Simulation summary

When CFN (Imm2) is calculated with DFT-LDA (remark: doubtful), the hole effective mass (harmonic mean over directions) is 3.147 m₀.

When Ga4N3F3 (Cm) is calculated with WC (remark: doubtful), the hole effective mass (harmonic mean over directions) is 3.876 m₀.

We ran DFT (PBEsol) on Cs3PSeS2 (Cm) (Cm order with 33% unlike pairs) (remark: doubtful) and found that its hole effective mass (harmonic mean over directions) is 2.244 m₀.

We ran AK13 on ZrPbO3 (Amm2) and found that its hole effective mass (harmonic mean over directions) is 0.770 m₀.

When InRbS2 (R-3m) is calculated with TASK, the hole effective mass (harmonic mean over directions) is 0.770 m₀.

When Xe (Fm-3m) is calculated with rVV10 (remark: doubtful), the hole effective mass (harmonic mean over directions) is 1.128 m₀.

We ran DFT (PBEsol) on AgScSe2 (P3m1) and found that its hole effective mass (harmonic mean over directions) is 0.306 m₀, its Hill shear modulus is 17.03 GPa, its isotropic Young's modulus in the Voigt–Reuss–Hill (VRH) scheme is 47.17 GPa, its second-order elastic constant C11 is 93.40 GPa and its second-order elastic constant C12 is 47.08 GPa.

When Cd3AsCl3 (Pm) is calculated with revTPSS, the hole effective mass (harmonic mean over directions) is 0.277 m₀.

When NbBiO4 (Cmc21) is calculated with DFT (PBEsol), the hole effective mass (harmonic mean over directions) is 1.443 m₀.

We ran r2SCAN meta-GGA on Bi4SnS7 (Cm) and found that its hole effective mass (harmonic mean over directions) is 0.464 m₀.

When In2Al6P5As3 (P3m1) is calculated with rSCAN, the hole effective mass (harmonic mean over directions) is 0.330 m₀.

When Al3Ga2BAs6 (Cm) ((010) in-plane biaxial strain of -1.2%) is calculated with DFT (PBEsol), the hole effective mass (harmonic mean over directions) is 0.208 m₀, the E_strained − E_unstrained is 3.354 meV atom⁻¹ and the mean in-plane stress (negative in compression) is -2.077 GPa.

When RbLiZnTe2 (I-4m2) (on the lattice of KLiZnTe2) is calculated with DFT (PBEsol) (remark: doubtful), the hole effective mass (harmonic mean over directions) is 0.763 m₀.

We ran DFT (PBEsol) on Zn6HgCdTe8 (Cm) (+1.5% [010] uniaxial strain) and found that its hole effective mass (harmonic mean over directions) is 0.193 m₀, its E_strained − E_unstrained is 1.031 meV atom⁻¹ and its longitudinal stress in uniaxial tension (+) or compression (−) is 0.792 GPa.

When GeBr4 (C2/c) (under 8 GPa pressure) is calculated with mBEEF, the hole effective mass (harmonic mean over directions) is 0.699 m₀.

When Al2CaS4 (I4/m) is calculated with DFT (PBEsol) (remark: doubtful), the hole effective mass (harmonic mean over directions) is 1.256 m₀.

When In3Ga4AlP8 (Pm) is calculated with r2SCAN meta-GGA, the hole effective mass (harmonic mean over directions) is 0.247 m₀.

When α-As2Te3 (C2/m) ([001], [010] shear strain component = +4.5%) is calculated with r²SCAN+D3(BJ), the hole effective mass (harmonic mean over directions) is 0.145 m₀, the E_strained − E_unstrained is 6.528 meV atom⁻¹ and the shearing stress is 1.589 GPa. Experiment gives unstrained As2Te3 (C2/m) a hole mass of 0.5 m_e.

When CH7In3O (P-1) is calculated with DFT-LDA, the hole effective mass (harmonic mean over directions) is 1.171 m₀.

We ran TASK on SnGa2ZnO6 (R3) and found that its hole effective mass (harmonic mean over directions) is 1.984 m₀ and its median energy of optical transitions is 11.55 eV.

We ran DFT-LDA on GaAl4NP4 (Imm2) and found that its hole effective mass (harmonic mean over directions) is 0.423 m₀.

When C18H10Cl2 (P-1) (under 2 GPa pressure) is calculated with r²SCAN+D3(BJ), the hole effective mass (harmonic mean over directions) is 2.389 m₀.

We ran MGGAC on C14H8S2 (P21/c) (under 8 GPa pressure) and found that its hole effective mass (harmonic mean over directions) is 1.263 m₀.

When C5H9I4Hg2NO2 (P1) is calculated with GAM (remark: doubtful), the hole effective mass (harmonic mean over directions) is 2.155 m₀.

When PdSrF6 (R-3) is calculated with r2SCAN meta-GGA (remark: doubtful), the hole effective mass (harmonic mean over directions) is 3.494 m₀.

We ran DFT-LDA on NaCs2NF6 (Fm-3m) (remark: doubtful) and found that its hole effective mass (harmonic mean over directions) is 6.317 m₀.

When Pb4Sb6S13 (P1) (under 1.5 GPa pressure) is calculated with SG4, the hole effective mass (harmonic mean over directions) is 1.113 m₀.

We ran GLLB-SC on RhC6N6H3 (P-31m) and found that its hole effective mass (harmonic mean over directions) is 3.627 m₀.

When TeAsI (P21/m) (+2.4% equibiaxial strain in (100), other strain components zero) is calculated with r²SCAN+D3(BJ), the hole effective mass (harmonic mean over directions) is 0.898 m₀, the E_strained − E_unstrained is 7.123 meV atom⁻¹ and the mean in-plane stress (negative in compression) is 1.381 GPa.

When C2N4O4S3 (C2/c) (under 3 GPa pressure) is calculated with SCAN+rVV10, the hole effective mass (harmonic mean over directions) is 2.411 m₀.

When HfS2 (Pca21) is calculated with DFT (PBEsol), the hole effective mass (harmonic mean over directions) is 0.343 m₀.

We ran mBJ on MgSr2AsPO8 (R3m) and found that its hole effective mass (harmonic mean over directions) is 6.551 m₀.